Computed values

Task: estimate the PET-OMat-S (machine-learned potential) result for Th3P4-type trizirconium tetranitride (biaxially strained by -2% in the (001) plane).
Answer: ΔE vs. the undeformed cell 12.15 meV atom⁻¹ and average in-plane normal stress (+ tensile, − compressive) -9.208 GPa

Task: estimate the DFT-PBEsol result for LiVF6 (C2/m) (+2.4% uniaxial strain along [001], other dimensions held).
Answer: ΔE vs. the undeformed cell 0.647 meV atom⁻¹ and uniaxial stress (tension positive) 0.748 GPa

Q: What does DFT-HSE06 give for Hg4Zn3Se2Te5 (No. 160) (biaxially strained by +2.4% in the (11-20) plane)?
A: The ΔE vs. the undeformed cell is 9.182 meV atom⁻¹ and the average in-plane normal stress (+ tensile, − compressive) is 1.906 GPa.

Q: What does HISS+SOC give for Pb3S2Se (No. 15) (-2.4% biaxial strain in (001), no Poisson relaxation)?
A: The ΔE vs. the undeformed cell is 12.23 meV atom⁻¹ and the average in-plane normal stress (+ tensile, − compressive) is -2.333 GPa.

Task: estimate the r²SCAN+D3(BJ)-ATM result for Sn3GeO8 (P-4m2) (-2% biaxial strain in the (110) plane).
Answer: ΔE vs. the undeformed cell 6.833 meV atom⁻¹ and average in-plane normal stress (+ tensile, − compressive) -4.328 GPa

Q: What does MACE-MPA-0 (machine-learned potential) give for CsCl2 (No. 139) ([100] axis strained uniaxially by -0.5%)?
A: The ΔE vs. the undeformed cell is 0.046 meV atom⁻¹ and the uniaxial stress (tension positive) is -0.065 GPa.

Task: estimate the vdW-DF-C09 result for hafnium(IV) sulfide (No. 166) (ε = +1% along [0001], all other strain components zero).
Answer: ΔE vs. the undeformed cell 0.291 meV atom⁻¹ and uniaxial stress (tension positive) 0.400 GPa

Task: estimate the rigid-ion Morse (force field) result for delafossite copper aluminum dioxide (No. 166) (+1.5% biaxial strain in (10-10), no Poisson relaxation).
Answer: ΔE vs. the undeformed cell 7.548 meV atom⁻¹ and average in-plane normal stress (+ tensile, − compressive) 7.817 GPa

Task: estimate the rVV10 result for tetradymite-type Sb2SeTe2 (+4.5% shear, axes [1-100] and [0001]).
Answer: ΔE vs. the undeformed cell 3.783 meV atom⁻¹ and shear stress τ 0.727 GPa

Task: estimate the PET-OMat-S (machine-learned potential) result for CaPd3B (No. 99) (+1.5% shear, axes [001] and [110]).
Answer: ΔE vs. the undeformed cell 0.052 meV atom⁻¹ and shear stress τ 0.051 GPa

Q: What does DFT-r2SCAN give for Bi2Te2O7 (C2/m) (+2% uniaxial strain along [100], other dimensions held)?
A: The ΔE vs. the undeformed cell is 2.874 meV atom⁻¹ and the uniaxial stress (tension positive) is 2.675 GPa.

Task: estimate the WC result for titanium orthosilicate (No. 216) (biaxially strained by +3% in the (001) plane).
Answer: ΔE vs. the undeformed cell 9.527 meV atom⁻¹ and average in-plane normal stress (+ tensile, − compressive) 2.533 GPa